{"compound": "KCu4Se4", "space_group": "Cmmm", "method": "PBEsol, Reuss's bound at 300 K", "Reuss bulk modulus at 300 K by PBEsol [GPa]": 17}
{"compound": "tetragonal K6 Po2 Te1", "space_group": "I4/mmm, No. 139", "method": "PBEsol, Reuss's bound at 300 K", "Reuss bulk modulus at 300 K by PBEsol [GPa]": 11.9}
{"compound": "trigonal Al2 As1 O6 Tl1", "space_group": "P312, No. 149", "method": "PBEsol, Reuss's bound at 300 K", "Reuss bulk modulus at 300 K by PBEsol [GPa]": 57.4}
{"compound": "rhombohedral ordered Sn0.2Ge0.8Te", "space_group": "R3m, No. 160", "method": "PBEsol, Reuss's bound at 300 K", "Reuss bulk modulus at 300 K by PBEsol [GPa]": 41}
{"compound": "rhombohedral Al2 Cu1 Zr1", "space_group": "R-3m, No. 166", "method": "PBEsol, Reuss's bound at 300 K", "Reuss bulk modulus at 300 K by PBEsol [GPa]": 122.3}
{"compound": "monoclinic B3 Na1 O5", "space_group": "Cc, No. 9", "method": "PBEsol, Reuss's bound at 300 K", "Reuss bulk modulus at 300 K by PBEsol [GPa]": 18}
{"compound": "trigonal As2 O6 Sr1", "space_group": "P-31m, No. 162", "method": "PBEsol, Reuss's bound at 300 K", "Reuss bulk modulus at 300 K by PBEsol [GPa]": 107}
{"compound": "Lu2O2(SO4)", "space_group": "C2/c", "method": "PBEsol, Reuss's bound at 300 K", "Reuss bulk modulus at 300 K by PBEsol [GPa]": 129.3}
{"compound": "NaRhS2", "space_group": "R-3m", "method": "PBEsol, Reuss's bound at 300 K", "Reuss bulk modulus at 300 K by PBEsol [GPa]": 62.7}
{"compound": "orthorhombic CaHfO3", "method": "PBEsol, Reuss's bound at 300 K", "Reuss bulk modulus at 300 K by PBEsol [GPa]": 159}